Simulation summary

Calculations on Au2CuPd7Sn2 [Cm, No. 8] with PBEsol yield a density of states within about 0.4 eV of the Fermi level of 0.427 states/eV per atom. With rev-vdW-DF2, we obtain for MgCu2F12 [P-4m2] (remark: doubtful) a mean electron mass of 0.77 m_e.